At the DFT-r2SCAN level, orthorhombic AuHfNi [Cmcm] shows an imaginary part of the interband dielectric function at 0.5 eV of 3.6, an imaginary part of the interband dielectric function at 0.75 eV of 5.1, an imaginary part of the interband dielectric function at 1 eV of 13, an imaginary part of the interband dielectric function at 1.25 eV of 12, an imaginary part of the interband dielectric function at 1.5 eV of 11 and an imaginary part of the interband dielectric function at 2 eV of 12.
According to DFT-r2SCAN, rhombohedral CaGa2O6Sn [R3] has an n-type DOS effective mass of 0.27 m0, an effective density of states in the conduction band at 300 K of 3.6e+18 cm^-3, a splitting between the lowest and second-lowest conduction bands of 3.50 eV, a hole effective mass of 6.1 m0, a m*_DOS,h of 19 m0 and an effective density of states in the valence band at 300 K of 2.1e+21 cm^-3.
At the DFT-r2SCAN level, orthorhombic PtW [Pmma] shows a small-sphere absorption in water over the 400–700 nm range of 9.1 μm²/μm³ and a small-sphere absorption in water over the 700–1350 nm range of 3.9 μm²/μm³.
According to r²SCAN+rVV10, orthorhombic CaPb2S3 [Immm] has a formation enthalpy of -1.3 eV atom⁻¹.